Computed values

Calculations on an O atom (bonded to 3 Ga; to 2 Ga and 1 Zn without the defect; 2.01 Å from the defect) at an O vacancy (charge +2; the missing O was bonded to 2 Ga and 1 Zn; nearest metals Ga at 1.9 Å, Zn at 2.1 Å, Ga at 2.6 Å, Ga at 3.2 Å and Zn at 3.3 Å) in a-InGaZnO (In:Ga:Zn = 1:3:2) with HSE06 on r²SCAN geometries (remark: such values missed their lab check; a learned potential made the glass) yield a quadrupole coupling C_Q of ¹⁷O of 6.18 MHz.